First-principles data

[HSE] BaRh2As (R-3m): computed band gap = 0.00 eV
[DSH] SrCO3 (strontium carbonate) (Imm2): computed smallest direct gap = 9.152 eV
[r²SCAN] ordered Ga0.5Al0.5Sb (R3m), +1.2% biaxial strain in the (0001) plane: lattice constant a = 4.409 Å, lattice constant c = 21.21 Å, density = 4.746 g/cm³, mean distance to the nearest neighbour = 2.671 Å, shortest distance from Ga to its first shell of neighbours = 2.664 Å, longest distance from Ga to its first shell of neighbours = 2.688 Å
[rVV10] MgPtPd2 (P4/mmm): formation energy = -0.51 eV/atom